Computed values

## cesium magnesium cadmium bromide Cs<sub>2</sub>MgCdBr<sub>6</sub> [Fm-3m]
r²SCAN results
CBM effective mass: 0.25 m_0

## K2InH5 [P4/mmm]
BLYP results
CBM effective mass: 0.42 m_0

## ScKF4 [P4/mmm]
WC results
remark: doubtful
CBM effective mass: 3.41 m_0

## CdGa<sub>4</sub>Sb<sub>4</sub>Te [R3m]
r²SCAN results
CBM effective mass: 0.02 m_0

## Zn3SbI3 [Pm]
PBEsol results
CBM effective mass: 0.16 m_0

## Sb2SeSTe [Cc, no. 9]
PBEsol results
CBM effective mass: 0.19 m_0

## MgIn<sub>2</sub>S<sub>2</sub>Te<sub>2</sub> [C2]
r²SCAN results
CBM effective mass: 0.22 m_0

## potassium gallium bismuth oxide K<sub>2</sub>GaBiO<sub>4</sub> [P2/m]
r²SCAN results
CBM effective mass: 0.62 m_0

## cesium hexafluoroiodate(V) [R-3m]
EV93 results
remark: doubtful
CBM effective mass: 3.28 m_0

## Cd<sub>4</sub>Be<sub>2</sub>STe<sub>5</sub> [P3m1]
r²SCAN results
CBM effective mass: 0.17 m_0

## magnesium calcium fluoride MgCa<sub>2</sub>F<sub>6</sub> [P-31m]
LDA results
CBM effective mass: 0.55 m_0

## lithium lutetium telluride LiLuTe<sub>2</sub> [R-3m]
r²SCAN results
CBM effective mass: 0.39 m_0

## Ti2S4Br3Cl [P1]
r2SCAN+D3(BJ) results
CBM effective mass: 2.84 m_0

## mercury tin sulfide HgSnS<sub>2</sub> [P6<sub>3</sub>mc]
r2SCAN+rVV10 results
CBM effective mass: 0.27 m_0

## CdTlPSe [R3m]
mBJ results
CBM effective mass: 0.04 m_0

## Hg<sub>2</sub>ZnSe<sub>2</sub>Te [I-4m2]
HSE06 results
CBM effective mass: 0.03 m_0